{"formula": "wurtzite ZnO with Na on 25% of the cation sites and In on 25% of the cation sites", "case": "stress-free, one quasi-random Zn24Na12In12O48 cell", "xc": "HSE06", "remark": "the same calculation in r2SCAN+rVV10 missed its lab check", "in-plane optical dielectric constant (perpendicular to c)": 3.59, "ε_∞,∥": 3.64}
{"formula": "wurtzite Zn0.67Mg0.33O with Ca on 16.7% of the cation sites", "case": "stress-free, one quasi-random Zn24Mg16Ca8O48 cell", "xc": "PBEsol", "remark": "the same calculation in r2SCAN+rVV10 missed its lab check", "in-plane optical dielectric constant (perpendicular to c)": 3.84, "ε_∞,∥": 3.92}